| compound | symmetry | case | theory | remark | result |
|---|---|---|---|---|---|
| CaAl₂SiO₆ | Cc, monoclinic | electrons | r²SCAN+SOC | - | S at carrier concentration 1e+18 cm⁻³ and T = 300 K -390 μV K⁻¹; S at carrier concentration 1e+19 cm⁻³ and T = 300 K -201 μV K⁻¹; S at carrier concentration 1e+20 cm⁻³ and T = 300 K -62 μV K⁻¹ |
| magnesium aluminum chromium sulfide MgAlCrS₄ | Imma, orthorhombic | - | r2SCAN | - | energy above the hull (EAH) 5 meV per atom; cohesive energy per atom 4.26 eV atom⁻¹; density 2.92 g/cm^3 |
| Ca2Fe2O5 | Pnma | at 300 K | r²SCAN+U | - | lattice contribution to the thermal conductivity parallel to a 3.3 W m⁻¹ K⁻¹; LTC along the b-axis 3.9 W m⁻¹ K⁻¹; phonon thermal conductivity parallel to c 3.7 W m⁻¹ K⁻¹ |
| nickel titanium tantalum oxide NiTiTaO₆ | P4₂nm, tetragonal | - | r²SCAN+U and HSE06 | - | stiffness matrix element C11 254 GPa; stiffness matrix element C12 180 GPa; stiffness matrix element C13 142 GPa; stiffness matrix element C33 456 GPa; stiffness matrix element C44 70.3 GPa; stiffness matrix element C66 196 GPa |
| Ag₂HgGeTe₂S₂ | C2, monoclinic | - | r²SCAN+rVV10 | without LO-TO splitting | highest-frequency Γ mode without LO–TO splitting 366 1/cm |
| alpha-V₂O₅ | - | at T = 600 K | r²SCAN+rVV10 | - | κ_lat 3.6 W m⁻¹ K⁻¹; lattice thermal conductivity κ_l in the absence of isotopic disorder 3.6 W m⁻¹ K⁻¹; lattice thermal conductivity at a crystallite size of 100 nm 3.1 W m⁻¹ K⁻¹; lattice thermal diffusivity α_L 1.2 mm²/s; isochoric volumetric heat capacity 3.01 MJ/(m³ K); heat-capacity-weighted mean anharmonic linewidth relative to frequency (%) 5.5 |
| Ag₃PO₄ | C2/c, monoclinic | - | r²SCAN+SOC | The undoped crystal's own electrons and holes change the coefficient by 10 μV/K or more up to 10¹⁸ per cm³ at 600 K and up to 10¹⁹ at 900 K, and the second set's often at heavier doping and lower temperature too. Those values, of which some even have their sign reversed, hang on the gap, and on giving electrons and holes the same relaxation time. r2SCAN usually makes a gap too narrow. HSE06 gives these bands a gap of 1.76 eV | n_i at 600 K 7.7e+16 cm^-3; n_i at 900 K 1.7e+18 cm^-3 |
| Ag₂Ga₂TeS₃ | C2, monoclinic | at T = 300 K | r2SCAN | - | grain-interior phonon thermal conductivity parallel to a at 100 nm grain size 0.57 W m⁻¹ K⁻¹; grain-interior phonon thermal conductivity parallel to b at 100 nm grain size 0.51 W m⁻¹ K⁻¹; lattice contribution to the thermal conductivity along c within one grain of size 100 nm 0.57 W m⁻¹ K⁻¹ |
| Ba₃B₂S₆ | C2/c, monoclinic | at T = 300 K | r²SCAN+rVV10 | - | lattice contribution to the thermal conductivity parallel to a 1.9 W m⁻¹ K⁻¹; LTC along the b-axis 1.8 W m⁻¹ K⁻¹; phonon thermal conductivity parallel to c 1.5 W m⁻¹ K⁻¹ |
| zinc beryllium telluride ZnBeTe₂ | Pmn2₁, orthorhombic | at T = 300 K | r²SCAN+rVV10 | - | 50% quantile of the κ_L-weighted phonon frequency distribution 36 1/cm; 90% quantile of the κ_L-weighted phonon frequency distribution 97 1/cm |
| barium platinum hafnium oxide Ba₂PtHfO₆ | Fm3̄m, cubic | at T = 300 K | r2SCAN | - | cutoff frequency for 50% of the phonon heat transport in 100 nm grains 108 1/cm; cutoff frequency for 90% of the phonon heat transport in 100 nm grains 251 1/cm |
| lanthanum titanium oxide LaTi₃O₇ | P2₁/m, monoclinic | - | r²SCAN+U and HSE06 | - | frequency of the most intense IR-active phonon 397 1/cm; integrated intensity of the strongest infrared absorption band 2216 km/mol; total IR intensity 17417 km/mol; highest polar LO phonon frequency 836 1/cm |
| MgCd3Te4 | Amm2 | electrons | r²SCAN+SOC | - | S at carrier concentration 1e+18 cm⁻³ and T = 600 K -316 μV K⁻¹; S at carrier concentration 1e+19 cm⁻³ and T = 600 K -141 μV K⁻¹; S at carrier concentration 1e+20 cm⁻³ and T = 600 K -45 μV K⁻¹ |
| lithium copper tungsten oxide Li₂CuW₂O₈ | P1̄, triclinic | - | r2SCAN | - | phonon cutoff frequency 945 1/cm; highest long-wavelength LO phonon frequency ω_LO 945 1/cm; centroid of the phonon DOS 392 1/cm; Θ_D from the first moment of the phonon DOS 751 K; width of the widest forbidden frequency range between phonon bands 10 1/cm; ZPE 72.8 meV per atom |
| BiTeSe | C2/m | - | HSE06+SOC | - | Seebeck coefficient α (undoped, direction of maximum σ, T = 300 K) 94 μV K⁻¹; Seebeck coefficient α (undoped, direction of maximum σ, T = 600 K) 131 μV K⁻¹; Seebeck coefficient α (undoped, direction of maximum σ, T = 900 K) -178 μV K⁻¹; 300 K undoped thermopower along the axis of second-highest σ -49 μV K⁻¹; 600 K undoped thermopower along the axis of second-highest σ -138 μV K⁻¹; 900 K undoped thermopower along the axis of second-highest σ 132 μV K⁻¹ |
| Sr₂MgSbAs | Cmc2₁, orthorhombic | holes | r²SCAN+SOC | - | S at carrier concentration 1e+18 cm⁻³ and T = 600 K 575 μV K⁻¹; S at carrier concentration 1e+19 cm⁻³ and T = 600 K 379 μV K⁻¹; S at carrier concentration 1e+20 cm⁻³ and T = 600 K 197 μV K⁻¹; S at carrier concentration 1e+21 cm⁻³ and T = 600 K 65 μV K⁻¹ |
| CuCo₂(AsO₄)₂ | P1̄, triclinic | at T = 600 K | r²SCAN+U | - | 50% quantile of the κ_L-weighted phonon frequency distribution 61 1/cm; 90% quantile of the κ_L-weighted phonon frequency distribution 165 1/cm |
| RbLiCrO4 | P31c | - | r2SCAN | signs depend on the cell's orientation | e11 0.12 C/m²; e15 0.08 C/m²; e31 0.16 C/m²; e33 -0.23 C/m² |
| sillimanite (Al2SiO5) | Pnma | - | r2SCAN | - | average on-site force constant of Al 384 N/m; average on-site force constant of Si 771 N/m; average on-site force constant of O 351 N/m |
| MoO₂F₂ | Cmcm, orthorhombic | at T = 300 K | r²SCAN+rVV10 | - | cutoff frequency for 50% of the phonon heat transport in 100 nm grains 113 1/cm; cutoff frequency for 90% of the phonon heat transport in 100 nm grains 680 1/cm |
| KHoP₄O₁₂ | C2/c, monoclinic | at T = 300 K | r2SCAN | - | force from third-order IFCs as % of that from second-order IFCs at classical thermal displacements 13; percentage contribution of four-phonon processes to the scattering of heat-carrying phonons 16; 100 × κ_C/(κ_P + κ_C) 31 |
| GaPOSe₃ | P1, triclinic | - | r2SCAN | signs depend on the cell's orientation | e31 0.09 C/m²; e32 -0.14 C/m²; e33 -0.07 C/m²; e34 -0.02 C/m²; e35 0.05 C/m²; e36 0.11 C/m² |
| Y2VO4(PO4) | I-4m2 | electrons | HSE06+SOC | - | S at carrier concentration 1e+18 cm⁻³ and T = 300 K -564 μV K⁻¹; S at carrier concentration 1e+19 cm⁻³ and T = 300 K -367 μV K⁻¹; S at carrier concentration 1e+20 cm⁻³ and T = 300 K -181 μV K⁻¹; S at carrier concentration 1e+21 cm⁻³ and T = 300 K -53 μV K⁻¹ |
| Cu2ZnSiS4 | Pc | at 300 K | r2SCAN | - | grain-interior phonon thermal conductivity parallel to a at 100 nm grain size 2.7 W m⁻¹ K⁻¹; grain-interior phonon thermal conductivity parallel to b at 100 nm grain size 2.1 W m⁻¹ K⁻¹; lattice contribution to the thermal conductivity along c within one grain of size 100 nm 2.5 W m⁻¹ K⁻¹ |
| Lu2O2(O2) | C2/m | at 600 K | r2SCAN | - | grain-interior phonon thermal conductivity parallel to a at 100 nm grain size 7.1 W m⁻¹ K⁻¹; grain-interior phonon thermal conductivity parallel to b at 100 nm grain size 6.7 W m⁻¹ K⁻¹; lattice contribution to the thermal conductivity along c within one grain of size 100 nm 5.3 W m⁻¹ K⁻¹ |
| lithium cobalt tin sulfide Li₂CoSnS₄ | Pc, monoclinic | at T = 300 K | r2SCAN | - | grain-interior phonon thermal conductivity parallel to a at 100 nm grain size 4.8 W m⁻¹ K⁻¹; grain-interior phonon thermal conductivity parallel to b at 100 nm grain size 4.0 W m⁻¹ K⁻¹; lattice contribution to the thermal conductivity along c within one grain of size 100 nm 4.2 W m⁻¹ K⁻¹ |
| ordered Hf₀.₈₇₅Ti₀.₁₂₅O₂ | P1, triclinic | holes | HSE06+SOC | - | peak thermoelectric power factor per relaxation time at 300 K 12 ×10¹⁰ W/(m K² s); peak thermoelectric power factor per relaxation time at 600 K 24 ×10¹⁰ W/(m K² s); peak thermoelectric power factor per relaxation time at 900 K 27 ×10¹⁰ W/(m K² s) |
| NaBa₄CuO₄(CO₃)₂ | I4̄2m, tetragonal | - | r2SCAN | - | Froehlich coupling parameter of the electron polaron 5.77; Fröhlich coupling constant α for holes 7.63; average ħω_LO 36 meV |
| ordered Cd₀.₅Zn₀.₅Se | R3m, rhombohedral | - | r2SCAN | - | refractive index for light polarized perpendicular to the c axis 2.550; refractive index for polarisation parallel to the c-axis 2.573 |
| V₂SiO₄ | Pnma, orthorhombic | at T = 300 K | r²SCAN+U | - | κ_lat 20 W m⁻¹ K⁻¹; lattice thermal conductivity κ_l in the absence of isotopic disorder 20 W m⁻¹ K⁻¹; lattice thermal conductivity at a crystallite size of 100 nm 10 W m⁻¹ K⁻¹; lattice thermal diffusivity α_L 7.7 mm²/s; isochoric volumetric heat capacity 2.59 MJ/(m³ K); heat-capacity-weighted mean anharmonic linewidth relative to frequency (%) 0.73 |
| YAP (YAlO₃) | - | - | r2SCAN | - | average ħω_LO 80 meV |
| calcium magnesium antimonide CaMg₂Sb₂ | P3̄m1, trigonal | at T = 600 K | r²SCAN+rVV10 | - | force from third-order IFCs as % of that from second-order IFCs at classical thermal displacements 28; percentage contribution of four-phonon processes to the scattering of heat-carrying phonons 13; 100 × κ_C/(κ_P + κ_C) 4 |